AlB<sub>2</sub>N<sub>3</sub> (space group Cmcm) was studied in PET-OMat-S (machine-learned potential) (remark: doubtful: it includes the strain energy of another functional's geometry), where its formation energy from the elements equals -0.95 eV per atom.
Within rev-vdW-DF2, SbAlO3 (space group P4mm) is found to have a density of 5.663 g cm⁻³, an average distance from each atom to its closest neighbor of 1.912 Å, a cell length a of 3.590 Å, a cell parameter along the c axis of 4.475 Å and an avg. NN distance at the Al site (5 neighbors) of 1.862 Å.